Simulation summary

Pb₂RbO₆I (Fm3̄m) was studied in DFT-PBE (remark: doubtful), where its direction-averaged hole mass mh (harmonic mean) equals 2.898 mₑ.